Computed values

## Zn(C2H4)(C2H5) + HCl abstraction channel of the gas-phase Cl + Zn(C2H5)2 reaction
ωB97X-D3(BJ) results
Hirshfeld charge on the Zn in the first product: 0.46 e
Cl-H distance (new bond in the second product): 1.28 Å
Cl-H Mayer bond order (new bond in the second product): 0.99
Hirshfeld charge on the Cl in the second product: -0.13 e